Calculated properties

We ran LC-ωPBE-D3(BJ)/SMD//B3LYP-D4 on the aqueous cleavage of the Si-O bond of SiF2-O in the ring SiF2O(SiH2O)4 (a cluster model of SiO2) by HF2⁻ (3 further explicit waters, etchant at 1 mol/L, associative path) (remark: this method missed its lab check; in ωB97M-V/SMD it lies below a neighboring minimum, so is no barrier from that side) and found that its Gibbs energy of the third transition state relative to the separated reactants (H transfer, 25 °C) is -6.3 kJ/mol.
When the oxidative attack of H2O2 on the Ge–Si bond of the GeH(OH)2–SiH3 cluster model of SiGe in water (3 further explicit waters, etchant at 1 mol/L, multistep oxidation) is calculated with ωB97M-V/C-PCM//B3LYP-D4 (remark: this method missed its lab check; no saddle was found, so a constrained structure stands in for it), the Gibbs energy of the third transition state relative to the separated reactants (Si-O forms, 25 °C) is 32.9 kJ/mol.
We ran LC-ωPBE-D3(BJ)/SMD//B3LYP-D4 on the Si–O bond-breaking step in the wet etching of SiO2 (modeled by the Si(OH)F2-OSiH3 cluster) by aqueous HF with acetic acid (3 further explicit waters, etchant at 1 mol/L, its parts already together, associative path) (remark: this method missed its lab check; no saddle was found, so a constrained structure stands in for it; in ωB97M-V/SMD it lies below a neighboring minimum, so is no barrier from that side) and found that its Gibbs energy of the third transition state relative to the separated reactants (Si-O breaks, 25 °C) is 25.1 kJ/mol.
When the aqueous cleavage of the Si-Si bond of SiH3-SiH3 (a cluster model of silicon) by F⁻ (3 further explicit waters, etchant at 1 mol/L, associative path) is calculated with LC-ωPBE-D3(BJ)/SMD//B3LYP-D4 (remark: this method missed its lab check; no saddle was found, so a constrained structure stands in for it), the Gibbs energy of the third transition state relative to the separated reactants (Si-O forms, 25 °C) is 111.0 kJ/mol.
We ran r²SCAN-D4/SMD//B3LYP-D4 on Si-O cleavage by HF(aq) in SiH2(SiH3)-OH (cluster model of Si) (3 further explicit waters, etchant at 1 mol/L, associative path) (remark: this method missed its lab check; no saddle was found, so a constrained structure stands in for it) and found that its Gibbs energy of the third transition state relative to the separated reactants (Si-O breaks, 25 °C) is 18.9 kJ/mol.
We ran ωB97M-V/C-PCM//B3LYP-D4 on HF2⁻-induced rupture of the Si–C bond of Si(OH)3-C(SiH3)3 (a molecular model of SiC or SiCO) in aqueous media (3 further explicit waters, etchant at 1 mol/L, associative path) (remark: this method missed its lab check; in ωB97M-V/SMD it lies below a neighboring minimum, so is no barrier from that side) and found that its Gibbs energy of the third transition state relative to the separated reactants (3 H transfers, 25 °C) is 56.6 kJ/mol.
When the aqueous cleavage of the Si-N bond of Si(NH2)2F-NH2 (a cluster model of silicon nitride) by F⁻ (3 further explicit waters, etchant at 1 mol/L, associative path) is calculated with LC-ωPBE-D3(BJ)/SMD//B3LYP-D4 (remark: this method missed its lab check), the Gibbs energy of the third transition state relative to the separated reactants (Si-F forms, 25 °C) is 81.0 kJ/mol, the Gibbs energy of the fourth intermediate relative to the separated reactants (adduct, 25 °C) is 40.9 kJ/mol, the Gibbs energy of the fourth transition state relative to the separated reactants (Si-N breaks, 25 °C) is 51.5 kJ/mol and the Gibbs energy of the product complex relative to the separated reactants (25 °C) is -17.7 kJ/mol.
When Si–O bond cleavage in SiH(OH)2–OSiH3 (hydrogen silsesquioxane cluster model) by HF with H3O⁺ in aqueous solution (3 further explicit waters, etchant at 1 mol/L, its parts already together, associative path) is calculated with PBE0-D3(BJ)/SMD//B3LYP-D4 (remark: this method missed its lab check; in ωB97M-V/SMD it lies below a neighboring minimum, so is no barrier from that side), the Gibbs energy of the third transition state relative to the separated reactants (Si-O breaks, 25 °C) is 38.1 kJ/mol.
When Si-O bond breaking by HF(aq) in SiO2 modeled as a SiF3-OSi(OH)2F cluster (3 further explicit waters, etchant at 1 mol/L, associative path) is calculated with ωB97M-V/C-PCM//B3LYP-D4 (remark: this method missed its lab check; in ωB97M-V/SMD it lies below a neighboring minimum, so is no barrier from that side), the Gibbs energy of the third transition state relative to the separated reactants (H transfer, 25 °C) is 14.5 kJ/mol.
When Si-N bond breaking by acid hydrolysis (H3O⁺ in water, Si3N4 cluster model Si(NH2)F2-NH2) (3 further explicit waters, etchant at 1 mol/L, associative path) is calculated with LC-ωPBE-D3(BJ)/SMD//B3LYP-D4 (remark: this method missed its lab check; in ωB97M-V/SMD it lies below a neighboring minimum, so is no barrier from that side), the Gibbs energy of the third transition state relative to the separated reactants (H transfer, 25 °C) is -33.4 kJ/mol.
When Ge-O bond breaking by HF(aq) in GeO2 modeled as a GeF3-OGe(OH)3 cluster (3 further explicit waters, etchant at 1 mol/L, associative path) is calculated with r²SCAN-D4/SMD//B3LYP-D4 (remark: this method missed its lab check; in ωB97M-V/SMD it lies below a neighboring minimum, so is no barrier from that side), the Gibbs energy of the third transition state relative to the separated reactants (H transfer, 25 °C) is -64.3 kJ/mol and the Gibbs energy of the fourth transition state relative to the separated reactants (H transfer, 25 °C) is -56.7 kJ/mol.
We ran LC-ωPBE-D3(BJ)/SMD//B3LYP-D4 on Si-Ge bond breaking by HF(aq) in SiGe modeled as a SiH(GeH3)(OH)-GeH3 cluster (3 further explicit waters, etchant at 1 mol/L, associative path) (remark: this method missed its lab check; in ωB97M-V/SMD it lies below a neighboring minimum, so is no barrier from that side) and found that its Gibbs energy of the third transition state relative to the separated reactants (2 H transfers, 25 °C) is 66.4 kJ/mol.
We ran r²SCAN-D4/SMD//B3LYP-D4 on the aqueous cleavage of the In-O bond of In(OH)2(H2O)-OZn(OH)(H2O)2 (a cluster model of an oxide of In, Ga, Zn or Sn, such as IGZO or ITO) by HF with H3O⁺ (3 further explicit waters, etchant at 1 mol/L, its parts already together, a path on which the metal first binds the new group) (remark: this method missed its lab check; in ωB97M-V/SMD it lies below a neighboring minimum, so is no barrier from that side; includes the metal's uptake of water; the metal may hold too few waters; forms with a further bridge, which can be much lower, were left out) and found that its Gibbs energy of the third transition state relative to the separated reactants (In-O breaks, 25 °C) is -76.2 kJ/mol.
When OH⁻-induced rupture of the Si–C bond of SiF3-CH(SiH3)2 (a molecular model of SiC or SiCO) in aqueous media (3 further explicit waters, etchant at 1 mol/L, associative path) is calculated with LC-ωPBE-D3(BJ)/SMD//B3LYP-D4 (remark: this method missed its lab check; in ωB97M-V/SMD it lies below a neighboring minimum, so is no barrier from that side), the Gibbs energy of the third transition state relative to the separated reactants (4 H transfers, 25 °C) is 55.4 kJ/mol.
We ran ωB97M-V/C-PCM//B3LYP-D4 on Ga-P bond breaking by H3PO4(aq) in GaP modeled as a Ga(OH)2(H2O)-PH2 cluster (3 further explicit waters, etchant at 1 mol/L, a path on which the metal first binds the new group) (remark: this method missed its lab check; in ωB97M-V/SMD it lies below a neighboring minimum, so is no barrier from that side; includes the metal's uptake of water; the metal may hold too few waters) and found that its Gibbs energy of the third transition state relative to the separated reactants (Ga-P breaks, 25 °C) is -34.4 kJ/mol.
We ran DLPNO-CCSD(T)/CBS//B3LYP-D4 plus ωB97M-V/SMD solvation on hydrolysis of the Si–N bond in the silicon nitride cluster model Si(NH2)F2-NHSiH3 by water in aqueous solution (3 further explicit waters, in pure water, associative path) (remark: this method missed its lab check; in ωB97M-V/SMD it lies below a neighboring minimum, so is no barrier from that side) and found that its Gibbs energy of the third transition state relative to the separated reactants (2 H transfers, 25 °C) is 43.8 kJ/mol.
We ran PBE0-D3(BJ)/SMD//B3LYP-D4 on the aqueous cleavage of the B-N bond of B(OH)2-NHBH2 (a cluster model of boron nitride) by acid hydrolysis with H3O⁺ (3 further explicit waters, etchant at 1 mol/L, associative path) (remark: this method missed its lab check; in ωB97M-V/SMD it lies below a neighboring minimum, so is no barrier from that side; probably too high, as the hydronium must stay beside the bond) and found that its Gibbs energy of the third transition state relative to the separated reactants (B-N breaks and H transfer, 25 °C) is 68.9 kJ/mol.
We ran ωB97M-V/C-PCM//B3LYP-D4 on Sc-N bond breaking by H3PO4(aq) in ScN modeled as a Sc(OH)2(H2O)-NHSc(OH)2(H2O) cluster (3 further explicit waters, etchant at 1 mol/L, a path on which the metal first binds the new group) (remark: this method missed its lab check; no saddle was found, so a constrained structure stands in for it; includes the metal's uptake of water; the metal may hold too few waters; forms with a further bridge, which can be much lower, were left out) and found that its Gibbs energy of the third transition state relative to the separated reactants (Sc-N breaks, 25 °C) is -100.7 kJ/mol.
When the breaking of the Mo-O bond in a cluster model of MoO3, MoO2(OH)-OMoO2OH, on reaction with HF2⁻ in the aqueous phase (3 further explicit waters, etchant at 1 mol/L, a path on which the metal first binds the new group) is calculated with LC-ωPBE-D3(BJ)/SMD//B3LYP-D4 (remark: this method missed its lab check; in ωB97M-V/SMD it lies below a neighboring minimum, so is no barrier from that side; includes the metal's uptake of water; the metal may hold too few waters; forms with a further bridge, which can be much lower, were left out), the Gibbs energy of the third transition state relative to the separated reactants (Mo-O breaks, 25 °C) is -6.2 kJ/mol.
When Si-O scission by HF with HCl (aqueous, SiO2 modeled as the cluster Si(OH)2F-OSiH3) (3 further explicit waters, etchant at 1 mol/L, its parts already together, associative path) is calculated with LC-ωPBE-D3(BJ)/SMD//B3LYP-D4 (remark: this method missed its lab check; in ωB97M-V/SMD it lies below a neighboring minimum, so is no barrier from that side), the Gibbs energy of the third transition state relative to the separated reactants (Si-O breaks, 25 °C) is 39.0 kJ/mol.
We ran PBE0-D3(BJ)/SMD//B3LYP-D4 on HF-mediated Si–N bond breaking with H3O⁺ participation in the Si(NH2)2F-NHSiH3 cluster model of SiN_x in aqueous media (3 further explicit waters, etchant at 1 mol/L, its parts already together, associative path) (remark: this method missed its lab check; in ωB97M-V/SMD it lies below a neighboring minimum, so is no barrier from that side) and found that its Gibbs energy of the third transition state relative to the separated reactants (H transfer, 25 °C) is -99.8 kJ/mol.
When the aqueous cleavage of the Si-O bond of SiF3-OSi(OH)2F (a cluster model of SiO2) by acid hydrolysis with H3O⁺ (3 further explicit waters, etchant at 1 mol/L, associative path) is calculated with r²SCAN-D4/SMD//B3LYP-D4 (remark: this method missed its lab check; in ωB97M-V/SMD it lies below a neighboring minimum, so is no barrier from that side; probably too high, as the hydronium must stay beside the bond), the Gibbs energy of the third transition state relative to the separated reactants (H transfer, 25 °C) is 54.0 kJ/mol.
When Ga-As bond breaking by HBr(aq) in GaAs modeled as a Ga(OH)2(H2O)-AsH2 cluster (3 further explicit waters, etchant at 1 mol/L, its parts already together, a path on which the metal first binds the new group) is calculated with ωB97M-V/SMD//B3LYP-D4 (remark: this method missed its lab check; in ωB97M-V/SMD it lies below a neighboring minimum, so is no barrier from that side; includes the metal's uptake of water; the metal may hold too few waters), the Gibbs energy of the third transition state relative to the separated reactants (Ga-As breaks, 25 °C) is -12.7 kJ/mol.
We ran ωB97M-V/C-PCM//B3LYP-D4 on the cleavage of the Ge–Ge bond in GeH2(OH)-GeH3 (Ge cluster model) by HF in aqueous solution (3 further explicit waters, etchant at 1 mol/L, associative path) (remark: this method missed its lab check; in ωB97M-V/SMD it lies below a neighboring minimum, so is no barrier from that side) and found that its Gibbs energy of the third transition state relative to the separated reactants (2 H transfers, 25 °C) is 152.8 kJ/mol.
When Al–N bond cleavage in Al(OH)2(H2O)-NHAl(OH)2(H2O) (AlN cluster model) by two HF molecules in aqueous solution (3 further explicit waters, etchant at 1 mol/L, its parts already together, a path on which the metal first binds the new group) is calculated with ωB97M-V/C-PCM//B3LYP-D4 (remark: this method missed its lab check; no saddle was found, so a constrained structure stands in for it; includes the metal's uptake of water; the metal may hold too few waters; forms with a further bridge, which can be much lower, were left out), the Gibbs energy of the third transition state relative to the separated reactants (Al-N breaks, 25 °C) is -51.9 kJ/mol.
We ran ωB97M-V/SMD//B3LYP-D4 on Si-Ge bond breaking by HF(aq) in SiGe modeled as a Si(GeH3)F2-GeH3 cluster (3 further explicit waters, etchant at 1 mol/L, associative path) (remark: this method missed its lab check; in ωB97M-V/SMD it lies below a neighboring minimum, so is no barrier from that side) and found that its Gibbs energy of the third transition state relative to the separated reactants (2 H transfers, 25 °C) is 51.5 kJ/mol.
When the breaking of the silicon-silicon bond in SiH2(OH)-SiH2OH (a molecular model of silicon) by the F⁻ ion in water (3 further explicit waters, etchant at 1 mol/L, associative path) is calculated with ωB97M-V/SMD//B3LYP-D4 (remark: this method missed its lab check; in ωB97M-V/SMD it lies below a neighboring minimum, so is no barrier from that side), the Gibbs energy of the third transition state relative to the separated reactants (H transfer, 25 °C) is 48.1 kJ/mol.
When Ge-O bond breaking by HF(aq) in GeO2 modeled as a GeCl2(OH)-OGeH3 cluster (3 further explicit waters, etchant at 1 mol/L, associative path) is calculated with PBE0-D3(BJ)/SMD//B3LYP-D4 (remark: this method missed its lab check; the vibrations don't confirm a saddle), the Gibbs energy of the third transition state relative to the separated reactants (Ge-O breaks, 25 °C) is 41.6 kJ/mol.
We ran ωB97M-V/SMD//B3LYP-D4 on the aqueous cleavage of the Zn-O bond of Zn(OH)(H2O)2-OSn(OH)3 (a cluster model of an oxide of In, Ga, Zn or Sn, such as IGZO or ITO) by HF with H3O⁺ (3 further explicit waters, etchant at 1 mol/L, its parts already together, a path on which the metal first binds the new group) (remark: this method missed its lab check; no saddle was found, so a constrained structure stands in for it; includes the metal's uptake of water; the metal may hold too few waters; forms with a further bridge, which can be much lower, were left out) and found that its Gibbs energy of the third transition state relative to the separated reactants (Zn-O breaks, 25 °C) is -114.6 kJ/mol.
We ran r²SCAN-D4/SMD//B3LYP-D4 on the breaking of the Si-Ge bond in a cluster model of SiGe, Si(OH)3-GeH3, on reaction with HF2⁻ in the aqueous phase (3 further explicit waters, etchant at 1 mol/L, associative path) (remark: this method missed its lab check; in ωB97M-V/SMD it lies below a neighboring minimum, so is no barrier from that side) and found that its Gibbs energy of the third transition state relative to the separated reactants (H transfer, 25 °C) is -5.6 kJ/mol.
We ran LC-ωPBE-D3(BJ)/SMD//B3LYP-D4 on the Si–N bond-breaking reaction between H2PO4⁻ and a cluster mimicking silicon nitride (Si(NH2)2F-NHSiH3) under aqueous conditions (3 further explicit waters, etchant at 1 mol/L, associative path) (remark: this method missed its lab check; no saddle was found, so a constrained structure stands in for it) and found that its Gibbs energy of the third transition state relative to the separated reactants (Si-N breaks, 25 °C) is 18.6 kJ/mol.
When OH⁻-induced Si–N scission of Si(OSiH3)(NH2)2-NHSiH3 (SiON cluster model) in water (3 further explicit waters, etchant at 1 mol/L, associative path) is calculated with PBE0-D3(BJ)/SMD//B3LYP-D4 (remark: this method missed its lab check; in ωB97M-V/SMD it lies below a neighboring minimum, so is no barrier from that side), the Gibbs energy of the third transition state relative to the separated reactants (Si-N breaks, 25 °C) is 51.4 kJ/mol.